wurtzite CdS (P63mc), interstitial Zn; DD-RSH-CAM (remark: a lower state may be missing; a charge may not be stable; this method missed its lab check on levels); E_ZPL (hole capture, initial charge +1) 2.29 eV; relaxation energy E_rel (hole capture, initial charge +1) 0.69 eV; mean phonon energy of the q → q + 1 hole-capture transition with q = +1 28 meV; lower bound on the Huang–Rhys factor S for hole capture in charge state +1 24.7; classical nonradiative hole-trapping barrier (defect charge +1 before capture) 0.94 eV; free-to-bound emission peak (radiative hole capture, initial q = +1) 1.60 eV
Al₇N₈Sc (Cm), boron interstitial defect (Bᵢ), ordered phase of the alloy; HSE06 (remark: a lower state may be missing; this method missed its lab check on levels); ZPL position for electron capture by a center of charge +3 2.89 eV; lattice reorganization energy λ (e⁻ capture, initial q = +3) 0.82 eV; average vibrational quantum for electron capture by a centre of charge +3 72 meV; S (Huang–Rhys, lower bound) for e⁻ capture at q = +3 11.4; classical activation energy for non-radiative electron capture by a centre of charge +3 1.30 eV; emission peak energy for radiative electron capture in charge state +3 2.07 eV
tetragonal BaTiO3 (P4mm), Rh on Ti's site; HSE06 (remark: the perfect host is probably unstable at 0 K; a charge may not be stable); ZPL position for electron capture by a center of charge 0 2.29 eV; lattice reorganization energy λ (e⁻ capture, initial q = 0) 0.88 eV; average vibrational quantum for electron capture by a centre of charge 0 78 meV; S (Huang–Rhys, lower bound) for e⁻ capture at q = 0 11.2; classical activation energy for non-radiative electron capture by a centre of charge 0 0.57 eV; emission peak energy for radiative electron capture in charge state 0 1.42 eV
tetragonal O₃PbTi (P4mm), tungsten substitutional on lead (W_Pb); DD-RSH-CAM; ZPL position for electron capture by a center of charge +3 1.95 eV; lattice reorganization energy λ (e⁻ capture, initial q = +3) 1.44 eV; average vibrational quantum for electron capture by a centre of charge +3 39 meV; classical activation energy for non-radiative electron capture by a centre of charge +3 0.04 eV